Calculated properties

When ScHfIrZn [F-43m] is calculated with r²SCAN, the mean Bader charge (Sc) is 1.60 e, the mean Bader charge (Hf) is 1.57 e, the mean Bader charge (Ir) is -2.54 e and the mean Bader charge (Zn) is -0.62 e. We ran r²SCAN on Ca8Mg2Sn [Immm] and found that its mean Bader charge (Ca) is 1.10 e, its mean Bader charge (Mg) is -2.94 e and its mean Bader charge (Sn) is -2.94 e. When Cu3PtCa3 [C2/m] is calculated with r²SCAN, the mean Bader charge (Ca) is 1.35 e, the mean Bader charge (Pt) is -1.47 e and the mean Bader charge (Cu) is -0.85 e. When CoBO3 [R-3c] is calculated with r2SCAN+U, the mean Bader charge (Co) is 1.61 e, the mean Bader charge (B) is 2.43 e and the mean Bader charge (O) is -1.34 e. We ran r²SCAN on Nb2Sc2C3 [C2/m] and found that its mean Bader charge (Sc) is 1.55 e, its mean Bader charge (Nb) is 1.39 e and its mean Bader charge (C) is -1.96 e. We ran r2SCAN+U on Cr2NiCuO8 [C2/m] and found that its mean Bader charge (Cu) is 1.36 e, its mean Bader charge (Ni) is 1.45 e, its mean Bader charge (Cr) is 2.21 e and its mean Bader charge (O) is -0.90 e. When AgYSr2S4 [P2/m] is calculated with r²SCAN, the mean Bader charge (Ag) is 0.48 e, the mean Bader charge (Sr) is 1.51 e, the mean Bader charge (Y) is 2.05 e and the mean Bader charge (S) is -1.39 e. We ran r²SCAN on ZnCuTi [P-62m] and found that its mean Bader charge (Ti) is 1.27 e, its mean Bader charge (Cu) is -0.89 e and its mean Bader charge (Zn) is -0.38 e. When GaRh2Y2 [Immm] is calculated with r²SCAN, the mean Bader charge (Y) is 1.64 e, the mean Bader charge (Rh) is -1.55 e and the mean Bader charge (Ga) is -0.17 e. We ran r2SCAN+rVV10 on Bi3Pt2Ba3 [Cmcm] and found that its mean Bader charge (Ba) is 1.22 e, its mean Bader charge (Pt) is -1.16 e and its mean Bader charge (Bi) is -0.45 e. When KAgSbSe3 [P21/m] is calculated with r2SCAN+rVV10, the mean Bader charge (K) is 0.81 e, the mean Bader charge (Ag) is 0.24 e, the mean Bader charge (Sb) is 1.12 e and the mean Bader charge (Se) is -0.72 e. When Ga [C2/m] is calculated with r²SCAN, the mean Bader charge (Ga) is 0.00 e. We ran r²SCAN on InScAc2S6 [P21/c] and found that its mean Bader charge (Sc) is 1.87 e, its mean Bader charge (In) is 1.47 e, its mean Bader charge (Ac) is 2.13 e and its mean Bader charge (S) is -1.27 e. When C18H8BrClF2O3 [P-1] is calculated with r2SCAN+rVV10, the mean Bader charge (C) is 0.24 e, the mean Bader charge (H) is 0.09 e, the mean Bader charge (O) is -1.13 e, the mean Bader charge (Br) is -0.08 e, the mean Bader charge (Cl) is -0.22 e and the mean Bader charge (F) is -0.67 e. When Hg2SrCs3F9 [P-3m1] is calculated with r²SCAN, the mean Bader charge (Cs) is 0.92 e, the mean Bader charge (Sr) is 1.69 e, the mean Bader charge (Hg) is 1.31 e and the mean Bader charge (F) is -0.79 e. When Ca2BaGe3O9 [P-1] is calculated with r²SCAN, the mean Bader charge (Ba) is 1.65 e, the mean Bader charge (Ca) is 1.64 e, the mean Bader charge (Ge) is 2.41 e and the mean Bader charge (O) is -1.35 e. When CuNdOTe [P4/nmm] is calculated with r²SCAN, the mean Bader charge (Nd) is 2.08 e, the mean Bader charge (Cu) is 0.24 e, the mean Bader charge (O) is -1.40 e and the mean Bader charge (Te) is -0.92 e. When AgCu3 [C2/m] is calculated with r²SCAN, the mean Bader charge (Cu) is 0.05 e and the mean Bader charge (Ag) is -0.14 e. We ran r2SCAN+U+rVV10 on MoTl2CsCl6 [P21/c] and found that its mean Bader charge (Cs) is 0.87 e, its mean Bader charge (Tl) is 0.74 e, its mean Bader charge (Mo) is 1.76 e and its mean Bader charge (Cl) is -0.69 e. When Na6W6O25Se2 [C2] is calculated with r²SCAN, the mean Bader charge (Na) is 0.90 e, the mean Bader charge (W) is 3.10 e, the mean Bader charge (Se) is 2.08 e and the mean Bader charge (O) is -1.13 e. We ran r²SCAN on RhNiTiGe [I-4m2] and found that its mean Bader charge (Ti) is 1.44 e, its mean Bader charge (Ni) is -0.26 e, its mean Bader charge (Rh) is -0.94 e and its mean Bader charge (Ge) is -0.24 e. When KLi4Cu3F12 [Im-3] is calculated with r²SCAN, the mean Bader charge (K) is 0.89 e, the mean Bader charge (Li) is 0.92 e, the mean Bader charge (Cu) is 1.45 e and the mean Bader charge (F) is -0.74 e. When Mg3Ca5 [P4/mmm] is calculated with r²SCAN, the mean Bader charge (Ca) is 1.10 e and the mean Bader charge (Mg) is -1.84 e. When Bi2Pt2Y7 [Imm2] is calculated with r²SCAN, the mean Bader charge (Y) is 1.45 e, the mean Bader charge (Pt) is -3.11 e and the mean Bader charge (Bi) is -1.97 e. We ran r²SCAN on CaMg2Pd [Cmcm] and found that its mean Bader charge (Ca) is 1.32 e, its mean Bader charge (Mg) is 0.95 e and its mean Bader charge (Pd) is -3.23 e. When Ir3MnNp2 [R-3m] is calculated with r²SCAN, the mean Bader charge (Np) is 1.33 e, the mean Bader charge (Mn) is 0.61 e and the mean Bader charge (Ir) is -1.09 e. We ran r2SCAN+U on PdNi2F6 [P-31m] and found that its mean Bader charge (Ni) is 1.49 e, its mean Bader charge (Pd) is 1.37 e and its mean Bader charge (F) is -0.73 e. We ran r2SCAN+rVV10 on BeCs2GeSe4 [Fddd] and found that its mean Bader charge (Cs) is 0.82 e, its mean Bader charge (Be) is 1.63 e, its mean Bader charge (Ge) is 1.07 e and its mean Bader charge (Se) is -1.08 e. We ran r²SCAN on LiMgRhF6 [P42nm] and found that its mean Bader charge (Li) is 0.92 e, its mean Bader charge (Mg) is 1.80 e, its mean Bader charge (Rh) is 1.69 e and its mean Bader charge (F) is -0.74 e. When ordered Mg0.5Zn0.5Ga3 [P4/mmm] is calculated with r²SCAN, the mean Bader charge (Mg) is 1.49 e, the mean Bader charge (Zn) is -0.06 e and the mean Bader charge (Ga) is -0.24 e. When Yb2Cu(BO3)2 [C2/m] is calculated with r²SCAN, the mean Bader charge (Yb) is 1.91 e, the mean Bader charge (Cu) is 0.78 e, the mean Bader charge (B) is 2.39 e and the mean Bader charge (O) is -1.56 e. When GaRhZr6 [R-3] is calculated with r²SCAN, the mean Bader charge (Zr) is 0.65 e, the mean Bader charge (Rh) is -2.34 e and the mean Bader charge (Ga) is -1.57 e.